compound	symmetry	case	functional	remark	result
Ba8HfTi7O24	I4mm	neutral Hf vacancy, Hf-rich	DFT (r2SCAN)	-	formation energy without structural relaxation 18.08 eV; ΔM$_{net}$ 2 μ_B
Mg$_{4}$SnSe$_{6}$	#9	Sn vacancy defect	r2SCAN+rVV10 with HSE06 band edges	further charges may be stable	ε(+2/0) − E$_{v}$ 0.79 eV; E$_{c}$ − ε(+2/0) 1.89 eV; ε(0/-2) − E$_{v}$ 1.86 eV; E$_{c}$ − ε(0/-2) 0.82 eV
InSiSe$_{3}$	#162	Cl substituting for Se	r2SCAN+rVV10 with HSE06 band edges	further charges may be stable	number of singly occupied orbitals in the +1 charge state 0.00; number of singly occupied orbitals in the 0 charge state 1
Y$_{3}$O$_{4}$Br	#63	Se substituting for Br	r2SCAN with HSE06 band edges	-	ε(+1/0) − E$_{v}$ 0.86 eV; E$_{c}$ − ε(+1/0) 4.92 eV; ε(0/-1) − E$_{v}$ 1.98 eV; E$_{c}$ − ε(0/-1) 3.80 eV
Bi2(SO4)(TeO3)2	C2/c	O vacancy, site 8f at 0.08 0.01 0.3, in the growth that favours it most	r2SCAN with HSE06 band edges	further charges may be stable; From another starting structure this defect rearranged the whole cell, so a lower form exists, its energies are upper limits, and its levels may be wrong	formation energy (charge +2, Fermi level at VBM) -3.06 eV; formation energy (charge +1, Fermi level at VBM) -0.63 eV; formation energy (charge 0, Fermi level at VBM) 1.05 eV
indium gallium zinc oxide	#160	Mn substituting for Ga	hybrid DFT (HSE06)	further charges may be stable	ε(+1/0) − E$_{v}$ 0.39 eV; E$_{c}$ − ε(+1/0) 2.64 eV
Sr$_{3}$MnN$_{3}$(0001) slab	#176	outermost layer Sr$_{3}$MnN$_{3}$, subsurface Sr$_{3}$MnN$_{3}$	DFT (r2SCAN)	-	surface energy 0.7 J/m²
Hf$_{2}$(CN$_{2}$)N$_{2}$(10$\bar{1}$0) slab	#164	outermost layer a half layer of CN$_{2}$, subsurface HfN, from the bulk band edges	hybrid DFT (HSE06)	-	electron affinity 2.2 eV